r2SCAN+rVV10//rev-vdW-DF2 run on the reaction CH2OH* → CHOH* + H* on Al-terminated NiAl(100) (remark: the same calculation in rev-vdW-DF2 missed its lab check) finished: transition-state energy relative to the adsorbed reactant = 1.68 eV
rev-vdW-DF2 run on reaction Ru(Me-amd)2* → Ru(Me-amd)* + Me-amd* on Al/Ru-terminated RuAl(110), Me-amd: N,N'-dimethylacetamidinate (remark: this method missed its lab check; the barrier may be far too high, as the path may not begin at the reactant's lowest pose) finished: transition-state energy relative to the adsorbed reactant = 1.87 eV
rev-vdW-DF2 run on elementary step SiH2F* → SiHF* + H* on the Si-terminated ZrSi2(021) surface, axes c < a < b (remark: this method missed its lab check) finished: transition-state energy relative to the adsorbed reactant = 0.54 eV
r2SCAN+rVV10//rev-vdW-DF2 run on H2O* → OH* + H* step on the (111) facet of Ir precovered with 1.9 hfac per nm², 1.61 nm² cell, hfac: hexafluoroacetylacetonate (remark: the same calculation in rev-vdW-DF2 missed its lab check on clean surfaces' barriers; the layer rearranges into a higher form than its reference, and a lower one may exist) finished: transition-state energy relative to the adsorbed reactant = 1.16 eV, activation energy of the reverse reaction from the separately adsorbed products = 0.59 eV
rev-vdW-DF2 run on reaction Ru(hfac)2(CO)2* → Ru(hfac)(CO)2* + hfac* on Ru(0001) precovered with 5.0 H per nm², 1.59 nm² cell, hfac: hexafluoroacetylacetonate (remark: this method missed its lab check on clean surfaces' barriers; the search may have missed a lower arrangement of the layer; DFT didn't follow the whole path) finished: transition-state energy relative to the adsorbed reactant = 0.59 eV
optB88-vdW//rev-vdW-DF2 run on CHOH* → HCO* + H* on Rh(100) (remark: the same calculation in rev-vdW-DF2 missed its lab check; further bonds break past the saddle) finished: transition-state energy relative to the adsorbed reactant = 0.56 eV
r2SCAN+rVV10//rev-vdW-DF2 run on C2H2* → CHC* + H* on Co/Si-terminated CoSi2(110) (remark: the same calculation in rev-vdW-DF2 missed its lab check) finished: transition-state energy relative to the adsorbed reactant = 1.92 eV, ETS − E(gas-phase reactant) = -1.11 eV
rev-vdW-DF2 run on the reaction cyclo[CH2CH2CH2CH2CH2CH2CHCH]* → cyclo[CH2CH2CH2CHCH2CH2CHCH]* + H* on Al/Cu-terminated θ-CuAl2(101) (remark: this method missed its lab check) finished: transition-state energy relative to the adsorbed reactant = 1.60 eV, ETS − E(gas-phase reactant) = 0.90 eV
optB88-vdW//rev-vdW-DF2 run on the reaction Hf(CpH)(NH2)Cl2* → Hf(CpH)Cl2* + NH2* on Hf/N-terminated HfN(100) (remark: the same calculation in rev-vdW-DF2 missed its lab check) finished: transition-state energy relative to the adsorbed reactant = 0.77 eV
rev-vdW-DF2 run on elementary step Si2H6* → SiH3SiH2* + H* on NiSi(111) (Ni/Si termination, CH2CHCH2 precoverage 1.7 nm⁻²), in-plane cell area 1.16 nm² (remark: this method missed its lab check on clean surfaces' barriers; an adsorbed state may be short-lived; it may split as it lands) finished: transition-state energy relative to the adsorbed reactant = 0.06 eV
rev-vdW-DF2 run on BH3* → BH2* + H* on acac-precovered Mo(321) (1.8 acac/nm²), 1.67 nm² cell, acac: acetylacetonate (remark: this method missed its lab check on clean surfaces' barriers; the layer has a lower arrangement that the search missed) finished: transition-state energy relative to the adsorbed reactant = 0.04 eV, activation energy of the reverse reaction from the separately adsorbed products = 0.75 eV
r2SCAN+rVV10//rev-vdW-DF2 run on the reaction NiCl2* → NiCl* + Cl* on Al-terminated Ni2Al3(10-11) (remark: the same calculation in rev-vdW-DF2 missed its lab check; it probably has a faster way to split) finished: transition-state energy relative to the adsorbed reactant = 0.20 eV, ETS − E(gas-phase reactant) = -5.16 eV
optB88-vdW//rev-vdW-DF2 run on CFO* → CO* + F* on Pt(111) (remark: the same calculation in rev-vdW-DF2 missed its lab check) finished: transition-state energy relative to the adsorbed reactant = 0.28 eV